1. atomic Si adsorbate/Mo(111) system: rev-vdW-DF2 net charge of the adsorbed species by Bader analysis -0.48 e, ΔΦ upon adsorption (1 adsorbate per 1.2 nm²) 0.10 eV, highest harmonic vibrational frequency of the adsorbate 294 cm^-1
2. Ru(CH2CHCHCH2)(PhEt) adsorbed on Ru(0001) precovered with 7.5 H per nm², 1.59 nm² cell, PhEt: ethylbenzene: rev-vdW-DF2 net charge of the adsorbed species by Bader analysis -0.29 e, work function change upon adsorption, ΔΦ -1.19 eV, highest harmonic vibrational frequency of the adsorbate 3101 cm^-1
3. O₃(ads) on a-SiO₂, Si-CH₃ site density 4.1 /nm², intact molecule, surface coverage 0.69 nm^-2: r2SCAN+rVV10 (remark: one small patch, and a learned potential made the glass; at best metastable, as a reacted form is lower in r2SCAN+rVV10) net charge of the adsorbed species by Bader partitioning -0.03 e, change in vacuum level on adsorption 0.04 eV
4. Rh(Me-amd)(CO) adsorbed on Rh(111), Me-amd: N,N'-dimethylacetamidinate: rev-vdW-DF2 net charge of the adsorbed species by Bader analysis -0.31 e, ΔΦ upon adsorption (1 adsorbate per 1.01 nm²) -1.34 eV, highest harmonic vibrational frequency of the adsorbate 3064 cm^-1